[DFT-PBEsol] hexagonal Al2Pt4ScY in #187: elastic constant C33 = 216.2 GPa, elastic constant C44 = 54.91 GPa, Poisson's ratio (Hill average) = 0.347, longitudinal speed of sound in a polycrystal = 4.384 km/s, transverse speed of sound in a polycrystal = 2.122 km/s, elastic Debye temperature = 273.6 K
[DFT-PBEsol] Mg5Sc3 in I4/mmm: elastic constant C33 = 59.85 GPa, elastic constant C44 = 52.10 GPa, Poisson's ratio (Hill average) = 0.262, longitudinal speed of sound in a polycrystal = 5.960 km/s, transverse speed of sound in a polycrystal = 3.386 km/s, elastic Debye temperature = 397.6 K
[hybrid DFT (HSE06)] hexagonal Ru4Mo3W in #187: elastic constant C33 = 618.0 GPa, elastic constant C44 = 127.1 GPa, Poisson's ratio (Hill average) = 0.323, longitudinal speed of sound in a polycrystal = 6.238 km/s, transverse speed of sound in a polycrystal = 3.190 km/s, elastic Debye temperature = 438.2 K
[DFT (r2SCAN)] rhombohedral CaBaSe2 in #166: elastic constant C33 = 75.98 GPa, elastic constant C44 = 34.47 GPa, Poisson's ratio (Hill average) = 0.246, longitudinal speed of sound in a polycrystal = 4.250 km/s, transverse speed of sound in a polycrystal = 2.466 km/s, elastic Debye temperature = 258.7 K